Simulation summary

Task: estimate the r2SCAN+rVV10 result for the band of the bend of OH bonded to Al and Si (one mode per cell) at the reacting site after the step Al-O-H* + Hf(NMe2)4 → Al-O-Hf(NMe2)3* + HNMe2 (earlier: AlMe3 monomer binds at O-H and loses Me as CH4, then H2O replaces the grafted group's Me with OH, releasing CH4 (twice)) on α-cristobalite SiO2(101) with 4.9 single silanols per nm² (1.6 nm² cell) (remark: not checked against measurements; the product may have lower forms).
Answer: IR intensity per cell with the field normal to the surface 46 km/mol